{"formula": "TaNb3W4Mo4", "sg": "Cm", "case": "-1.5% uniaxial strain along [100]", "xc": "r2SCAN", "remark": "doubtful: the k-mesh, or the interpolation on it, may be too coarse", "N(E) within ~0.4 eV of EF [states/eV per atom]": 0.525}
{"formula": "orthorhombic CdSn₂O₃", "sg": "Cmme", "xc": "PBE", "N(E) within ~0.4 eV of EF [states/eV per atom]": 0.175}